formula; case; theory; remark; result
gaseous Ta(NEt2)3⁻; doublet, anion of: tris(diethylamido)tantalum; ωB97X-D3(BJ); "more diffuse functions might bind the anion more; the ion is at best metastable"; "q_Hirshfeld(Ta) 0.19 e; least positive Hirshfeld charge on one diethylamido ligand -0.42 e; most positive Hirshfeld charge on one diethylamido ligand -0.35 e; Ta Hirshfeld spin population 0.87; lowest Hirshfeld spin population on one diethylamido ligand 0.02; highest Hirshfeld spin population on one diethylamido ligand 0.05"
gaseous Ta(SiMe3)Cl4⁺; doublet, rearranged, cation of: tetrachloro(trimethylsilyl)tantalum; ωB97X-D3(BJ); -; "q_Hirshfeld(Ta) 0.61 e; lowest net atomic charge on Cl from Hirshfeld population analysis -0.06 e; most positive Hirshfeld charge on a single Cl atom 0.05 e; Ta Hirshfeld spin population 0.78; minimum Hirshfeld spin population on any Cl atom 0.03; highest Cl Hirshfeld spin population 0.06"
gaseous Ta(OH)2⁻; triplet, anion of: dihydroxotantalum; ωB97X-D3(BJ); -; "q_Hirshfeld(Ta) -0.41 e; net Hirshfeld charge per coordinated OH group -0.30 e; Ta Hirshfeld spin population 2.00; Hirshfeld spin population per hydroxo ligand 0.00"
gaseous Ta(NtBu)(NH2)2⁺; singlet, cation of: diamido(tert-butylimido)tantalum; ωB97X-D3(BJ); -; "q_Hirshfeld(Ta) 1.02 e; tert-butylimide ligand charge (Hirshfeld) -0.03 e; sum of Hirshfeld atomic charges within each amido ligand 0.00 e"
gaseous TaF⁺; quartet, cation of: tantalum monofluoride; ωB97X-D3(BJ); -; "q_Hirshfeld(Ta) 1.09 e; q_Hirshfeld(F) -0.09 e; Ta Hirshfeld spin population 3.00; F Hirshfeld spin population 0.00"
gaseous TaEt⁺; quartet, rearranged, cation of: ethyltantalum; ωB97X-D3(BJ); -; "q_Hirshfeld(Ta) 0.84 e; Ta Hirshfeld spin population 2.84"
gaseous TaCl5(NMe3); name: pentachloro(trimethylamine)tantalum; ωB97X-D3(BJ); -; "q_Hirshfeld(Ta) 0.57 e; lowest net atomic charge on Cl from Hirshfeld population analysis -0.16 e; most positive Hirshfeld charge on a single Cl atom -0.11 e; Hirshfeld charge on the trimethylamine ligand 0.20 e"
gaseous TaMeCl4⁺; doublet, cation of: tetrachloro(methyl)tantalum; ωB97X-D3(BJ); -; "q_Hirshfeld(Ta) 0.70 e; Hirshfeld charge on the CH₃ ligand 0.17 e; Hirshfeld charge per Cl atom 0.04 e; Ta Hirshfeld spin population 0.12; integrated Hirshfeld spin density on the methyl group 0.75; integrated spin density on each Cl atom (Hirshfeld partitioning) 0.03"
gaseous Ta(SiCl3)Cl4⁺; doublet, rearranged, cation of: tetrachloro(trichlorosilyl)tantalum; ωB97X-D3(BJ); -; "q_Hirshfeld(Ta) 0.53 e; Ta Hirshfeld spin population 0.75"
gaseous TaF4(OH)⁻; doublet, anion of: tetrafluoro(hydroxo)tantalum; ωB97X-D3(BJ); -; "q_Hirshfeld(Ta) 0.59 e; lowest net atomic charge on F from Hirshfeld population analysis -0.36 e; most positive Hirshfeld charge on a single F atom -0.30 e; Hirshfeld charge on the OH ligand -0.28 e; Ta Hirshfeld spin population 0.83; minimum Hirshfeld spin population on any F atom 0.01"
gaseous TaCl4(OiPr)⁻; doublet, anion of: tetrachloro(isopropoxo)tantalum; ωB97X-D3(BJ); -; "q_Hirshfeld(Ta) 0.48 e; lowest net atomic charge on Cl from Hirshfeld population analysis -0.36 e; most positive Hirshfeld charge on a single Cl atom -0.29 e; Hirshfeld partial charge of the isopropoxo ligand -0.20 e; Ta Hirshfeld spin population 0.78; minimum Hirshfeld spin population on any Cl atom 0.05"
gaseous TaCl4(SMe)⁻; doublet, anion of: tetrachloro(methanethiolato)tantalum; ωB97X-D3(BJ); -; "q_Hirshfeld(Ta) 0.38 e; lowest net atomic charge on Cl from Hirshfeld population analysis -0.33 e; most positive Hirshfeld charge on a single Cl atom -0.25 e; Hirshfeld charge on the methanethiolato ligand -0.24 e; Ta Hirshfeld spin population 0.76; minimum Hirshfeld spin population on any Cl atom 0.01"
gaseous TaCl(NH2)⁻; triplet, anion of: amidochlorotantalum; ωB97X-D3(BJ); a ground state's spin is unsure; "q_Hirshfeld(Ta) -0.35 e; q_Hirshfeld(Cl) -0.37 e; sum of Hirshfeld atomic charges in the amido ligand -0.28 e; Ta Hirshfeld spin population 1.99; Cl Hirshfeld spin population 0.01; Hirshfeld spin population of the amido group 0.00"
gaseous TaF4(OSiMe3)⁺; doublet, rearranged, cation of: tetrafluoro(trimethylsiloxo)tantalum; ωB97X-D3(BJ); -; "q_Hirshfeld(Ta) 1.12 e; lowest net atomic charge on F from Hirshfeld population analysis -0.15 e; most positive Hirshfeld charge on a single F atom -0.12 e; Ta Hirshfeld spin population 0.01; integrated spin density on each F atom (Hirshfeld partitioning) 0.00"
gaseous TaCl4(OSiMe3)⁻; doublet, anion of: tetrachloro(trimethylsiloxo)tantalum; ωB97X-D3(BJ); -; "q_Hirshfeld(Ta) 0.50 e; lowest net atomic charge on Cl from Hirshfeld population analysis -0.35 e; most positive Hirshfeld charge on a single Cl atom -0.29 e; Hirshfeld charge on the trimethylsiloxo ligand -0.26 e; Ta Hirshfeld spin population 0.78; minimum Hirshfeld spin population on any Cl atom 0.05"
gaseous TaF5(py)⁻; doublet, anion of: pentafluoro(pyridine)tantalum; ωB97X-D3(BJ); -; "q_Hirshfeld(Ta) 0.78 e; lowest net atomic charge on F from Hirshfeld population analysis -0.29 e; most positive Hirshfeld charge on a single F atom -0.27 e; Hirshfeld charge on the pyridine ligand -0.39 e; Ta Hirshfeld spin population 0.11; integrated spin density on each F atom (Hirshfeld partitioning) 0.01"
gaseous Ta(NMe2)3; name: tris(dimethylamido)tantalum; ωB97X-D3(BJ); -; "q_Hirshfeld(Ta) 0.28 e; net Hirshfeld charge of each dimethylamido group -0.09 e"
gaseous Ta(OMe)3; name: trimethoxotantalum; ωB97X-D3(BJ); -; "q_Hirshfeld(Ta) 0.39 e; partial charge on each coordinated methoxy group in the Hirshfeld scheme -0.13 e"
gaseous Ta(NtBu)(NEt2)3; name: (tert-butylimido)tris(diethylamido)tantalum (TBTDET); ωB97X-D3(BJ); -; "q_Hirshfeld(Ta) 0.66 e; tert-butylimide ligand charge (Hirshfeld) -0.29 e; least positive Hirshfeld charge on one diethylamido ligand -0.13 e; most positive Hirshfeld charge on one diethylamido ligand -0.11 e"
gaseous TaOCl3; name: trichlorooxotantalum; ωB97X-D3(BJ); -; "q_Hirshfeld(Ta) 0.71 e; q_Hirshfeld(O) -0.35 e; Hirshfeld charge per Cl atom -0.12 e"
gaseous Ta(tBu)F4⁺; doublet, cation of: (tert-butyl)tetrafluorotantalum; ωB97X-D3(BJ); -; "q_Hirshfeld(Ta) 1.13 e; t-butyl Hirshfeld charge 0.40 e; lowest net atomic charge on F from Hirshfeld population analysis -0.14 e; most positive Hirshfeld charge on a single F atom -0.13 e; Ta Hirshfeld spin population 0.17; Hirshfeld spin population on the tert-butyl ligand 0.77"
gaseous Ta(NEtMe)3⁺; doublet, cation of: tris(ethylmethylamido)tantalum; ωB97X-D3(BJ); -; "q_Hirshfeld(Ta) 0.67 e; Hirshfeld charge on each ethylmethylamido ligand 0.10 e; Ta Hirshfeld spin population 0.96; Hirshfeld spin population on each ethylmethylamido ligand 0.01"